With r2SCAN+D4, we obtain for ordered Na$_{0.75}$Li$_{0.25}$F (No. 221) (remark: doubtful: the cell and its end members may not have kept one structure) a LiF–NaF mixing energy (Fm$\bar{3}$m endmembers as reference) of 52.70 meV/atom.